First-principles data

formula	space group	method	conduction-band effective mass [m0]
RbNaCdO₂	C2/c	r²SCAN+D3(BJ)-ATM	0.34